Calculated properties

rev-vdW-DF2 run on α-cristobalite SiO2(101) with 4.9 single silanols per nm², band of the bend of OH bonded to Si (2 modes per cell) at the reacting site after the step Hf-O-H* + GaMe3 → Hf-O-GaMe2* + CH4 (earlier: HfCl4 binds at O-H and loses Cl as HCl, then H2O replaces the grafted group's Cl with OH, releasing HCl (three times)), 1.6 nm² cell (remark: not checked against measurements; the product may have lower forms) finished: absolute IR intensity A per cell (E-field perpendicular to the surface) = 160 km/mol